First-principles data

Task: estimate the r2SCAN+D3(BJ)-ATM result for Ba₃Ti₂SnO₉ (Cmmm) (uniaxially strained by +2.4% along [100], zero transverse strain).
Answer: calculated E_g (direct) 2.672 eV

Q: What does PBE0 give for PbFe₂TiO₆ (R3) (under biaxial strain of +1% in the (0001) plane)?
A: The calculated E_g (direct) is 3.321 eV and the largest atomic spin magnetic moment is 4.133 μ_B.

Task: estimate the HSE06 result for an isolated sheet of Sc₄Se₃Te₃.
Answer: calculated E_g (direct) 1.304 eV

Q: What does HSE06@PBE give for sodium metasilicate (Na₂SiO₃) (Cmc2₁) (under biaxial strain of +2% in the (010) plane)?
A: The calculated E_g (direct) is 5.871 eV.

Q: What does PBE0 give for YLuO₃ (R3c) (uniaxially strained by +1.5% along [112̄0], zero transverse strain)?
A: The calculated E_g (direct) is 6.664 eV.

Task: estimate the GW (G0W0@PBEsol) result for Ge₄S₂SeTe (Pm).
Answer: calculated E_g (direct) 0.977 eV

Q: What does HSE06 give for Pb₄SSe₂Te (Pmm2) (at 1.5 GPa)?
A: The calculated E_g (direct) is 0.376 eV.

Task: estimate the LDA result for CaPbHf2O6 (P4/mmm) (on the lattice of CaPbTi2O6).
Answer: calculated E_g (direct) 3.180 eV